{"compound": "MgRhIrSn", "space_group": "F-43m", "method": "DFT-r2SCAN", "shear modulus [GPa]": 51.3, "modulus of elasticity [GPa]": 141, "Poisson's ratio ν": 0.37, "ρ_calc [g/cm3]": 11.7, "K [GPa]": 181, "universal elastic anisotropy index": 5.4}
{"compound": "AlPSe4", "space_group": "C2/c", "method": "r2SCAN+rVV10", "shear modulus [GPa]": 7.4, "modulus of elasticity [GPa]": 18.9, "Poisson's ratio ν": 0.28, "ρ_calc [g/cm3]": 3.70, "K [GPa]": 11.9, "universal elastic anisotropy index": 7.2}
{"compound": "GdMgIn", "space_group": "P-62m", "method": "DFT-r2SCAN", "shear modulus [GPa]": 41.4, "modulus of elasticity [GPa]": 99.6, "Poisson's ratio ν": 0.20, "ρ_calc [g/cm3]": 6.32, "K [GPa]": 55.9, "universal elastic anisotropy index": 0.32}
{"compound": "PbTa4O11", "space_group": "R32", "method": "DFT-r2SCAN", "shear modulus [GPa]": 43.4, "modulus of elasticity [GPa]": 121, "Poisson's ratio ν": 0.39, "ρ_calc [g/cm3]": 8.84, "K [GPa]": 183, "universal elastic anisotropy index": 12}
{"compound": "Zr3Ti3Ge2Si", "space_group": "P-62m", "method": "DFT-r2SCAN", "shear modulus [GPa]": 85.2, "modulus of elasticity [GPa]": 212, "Poisson's ratio ν": 0.25, "ρ_calc [g/cm3]": 6.07, "K [GPa]": 139, "universal elastic anisotropy index": 0.49}
{"compound": "MnAu8", "space_group": "I4/mmm", "method": "DFT-r2SCAN", "shear modulus [GPa]": 16.9, "modulus of elasticity [GPa]": 48.8, "Poisson's ratio ν": 0.44, "ρ_calc [g/cm3]": 17.4, "K [GPa]": 147, "universal elastic anisotropy index": 1.0}
{"compound": "V5W11", "space_group": "P4/mmm", "method": "DFT-r2SCAN", "shear modulus [GPa]": 115, "modulus of elasticity [GPa]": 305, "Poisson's ratio ν": 0.32, "ρ_calc [g/cm3]": 15.7, "K [GPa]": 284, "universal elastic anisotropy index": 0.18}
{"compound": "TaIr3Ga2", "space_group": "P4/mmm", "method": "DFT-r2SCAN", "shear modulus [GPa]": 118, "modulus of elasticity [GPa]": 310, "Poisson's ratio ν": 0.31, "ρ_calc [g/cm3]": 17.2, "K [GPa]": 268, "universal elastic anisotropy index": 0.13}
{"compound": "CaCu5-type GdFe5", "space_group": "P6/mmm", "method": "DFT-r2SCAN", "shear modulus [GPa]": 62.8, "modulus of elasticity [GPa]": 160, "Poisson's ratio ν": 0.27, "ρ_calc [g/cm3]": 7.98, "K [GPa]": 115, "universal elastic anisotropy index": 0.12}
{"compound": "MgNiFe4O8", "space_group": "R3m", "method": "r2SCAN+U", "shear modulus [GPa]": 73.7, "modulus of elasticity [GPa]": 195, "Poisson's ratio ν": 0.32, "ρ_calc [g/cm3]": 4.84, "K [GPa]": 183, "universal elastic anisotropy index": 0.40}
{"compound": "BaYFeO4", "space_group": "Pnma", "method": "r2SCAN+U", "shear modulus [GPa]": 71.5, "modulus of elasticity [GPa]": 183, "Poisson's ratio ν": 0.28, "ρ_calc [g/cm3]": 5.97, "K [GPa]": 140, "universal elastic anisotropy index": 0.23}
{"compound": "MgCuAu14", "space_group": "P4/mmm", "method": "DFT-r2SCAN", "shear modulus [GPa]": 20.3, "modulus of elasticity [GPa]": 58.2, "Poisson's ratio ν": 0.43, "ρ_calc [g/cm3]": 17.2, "K [GPa]": 147, "universal elastic anisotropy index": 1.3}